* La2RuGaSb in P4/mmm: r2SCAN+rVV10 V/N 27.8 Å^3/atom